Computed values

Q: What does TM give for INaO$_6$Pt (space group P312)?
A: The mean atomic volume is 13 Å³/atom.

Q: What does MACE-MPA-0 (machine-learned potential) give for CrPt4 (space group P-1) (-1.2% biaxial strain in the (100) plane)?
A: The energy relative to the unstrained structure is 4.232 meV/atom and the ⟨σ$_∥$⟩ (tension positive) is -3.811 GPa.

Q: What does DFT-PBEsol give for CoPtNi2 (space group I-4m2)?
A: The DOS within ~0.2 eV of E$_F$ is 1.241 states/eV per atom, the mean magnitude of the group velocity on the Fermi surface is 2.694 10⁵ m/s, the electron spin polarization in an energy window around E$_F$ is -63.82 % and the max. atomic spin moment m$_s$ is 1.798 μ_B.

Q: What does DFT (LDA) give for GeNi$_2$Pd$_2$Ti (space group P4mm)?
A: The DOS within ~0.2 eV of E$_F$ is 0.408 states/eV per atom.

Q: What does DFT-PBEsol give for ordered ZnSe<sub>0.25</sub>S<sub>0.25</sub>Te<sub>0.5</sub> (space group Fmm2, #42)?
A: The total-energy difference E − E(ordered I$\bar{4}$) is 17.29 meV/atom.

Q: What does DFT-r2SCAN give for AlC$_2$GaNb$_6$ (space group Amm2) (+3% (010) biaxial strain, out-of-plane dimension fixed) (remark: doubtful: the average over energy may be far from the value at the Fermi level itself, and can even change the other way)?
A: The DOS within ~0.2 eV of E$_F$ is 0.450 states/eV per atom.

Q: What does DFT-PBEsol give for Cd$_3$STe$_2$ (space group P1) (cell parameters taken from Hg$_3$STe$_2$) (remark: doubtful: the result may have an error that comes from the set-up or the analysis)?
A: The average distance from the Cd site to its first coordination shell is 2.736 angstrom.

Task: estimate the SevenNet-0 (machine-learned potential) result for F$_3$GaV (space group Pm$\bar{3}$m) (biaxial ε$_∥$ = +2%, (001) plane).
Answer: mean atomic volume 15 Å³/atom

Q: What does DFT-r2SCAN give for Pt3O8 (space group R-3) (+2% biaxial strain in the (0001) plane)?
A: The strain along the (0001) plane normal is -1.183 %.

Task: estimate the r2SCANh result for BeAg2SiTe3S (space group P1).
Answer: computed minimum direct band gap 2.132 eV and median energy of optical transitions 5.242 eV

Q: What does r2SCAN+SOC give for MgRh$_4$TiZn$_2$ (space group P4/mmm) (P4/mmm atomic arrangement with 33% mixed pairs)?
A: The DOS within ~0.4 eV of E$_F$ is 0.347 states/eV per atom.

Q: What does DFT-HSE06 give for C$_4$CaO$_4$ (space group I4$_1$/amd)?
A: The computed energy band gap is 5.5 eV.

Task: estimate the HISS result for Rh2Pt2Ni3Al7 (space group P4/mmm).
Answer: mean atomic volume 13 Å³/atom

Task: estimate the DFT-HSE06 result for AlCa$_2$GaN$_2$ (space group I$\bar{4}$m2) (remark: doubtful).
Answer: DOS within ~0.4 eV of E$_F$ 0.102 states/eV per atom

Q: What does optB86b-vdW give for Al$_3$Ni$_3$Si (space group R$\bar{3}$m) (remark: doubtful: it includes the strain energy of another functional's geometry)?
A: The E$_{form}$ is -0.5 eV/atom.

Task: estimate the DFT-HSE06 result for La$_2$Ni$_3$Sb$_4$Zn (space group P$\bar{4}$m2) (ε_[110] = -1%, uniaxial).
Answer: computed energy band gap 0.0 eV

Task: estimate the DFT-PBEsol result for Sc$_6$Se$_4$Te (space group C2/m) (remark: without LO-TO splitting).
Answer: highest phonon wavenumber at q = 0 (without LO–TO splitting) 280 1/cm

Task: estimate the AM05 result for Al$_3$Ir$_3$Ti$_2$ (space group R$\bar{3}$m).
Answer: computed energy band gap 0.0 eV

Task: estimate the vdW-DF2 result for CaF$_4$Mg (space group Cmcm).
Answer: mean atomic volume 14 Å³/atom

Task: estimate the TM result for N$_2$TiV (space group R$\bar{3}$m) (biaxial ε$_∥$ = -0.75%, (0001) plane).
Answer: DOS within ~0.2 eV of E$_F$ 0.573 states/eV per atom

Q: What does PET-OMAD-S (machine-learned potential) give for NbZrAl4 (space group F-43m) (remark: without LO-TO splitting)?
A: The highest phonon wavenumber at q = 0 (without LO–TO splitting) is 516 1/cm.

Q: What does AM05 give for hexagonal LiO?
A: The electron effective mass is 0.91 mₑ.

Task: estimate the DFT-r2SCAN result for Ir$_5$Sn$_2$ (space group P4/mmm).
Answer: wavenumber of the lowest-lying optical phonon at the Brillouin zone centre (negative if imaginary) 50.25 1/cm

Q: What does B3LYP give for Ba$_2$S$_5$Sc$_2$ (space group Ima2)?
A: The computed minimum direct band gap is 2.914 eV.